rev-vdW-DF2//r2SCAN+rVV10 predicts that the etch reaction LaF3(s) + 2 THF(g) → LaF3(THF)2(g) of LaF₃ bulk phase (P-3c1) (remark: only r2SCAN+rVV10 has a lab check's verdict) has a total reaction energy per atom removed of 2.17 eV. rev-vdW-DF2//r2SCAN+rVV10 predicts that the reaction Al* + 3 F* + 3 Zn(C2H5)2(g) → Al vacancy + Al(C2H5)3(g) + 3 ZnF(C2H5)(g) at a top Al atom (originally bonded to 5 F) on AlF₃ in the amorphous phase (cell area 1.39 nm²) (remark: r2SCAN+rVV10 missed its lab check on which materials etch; one site of one small amorphous model) has a total reaction energy per atom removed of 5.88 eV.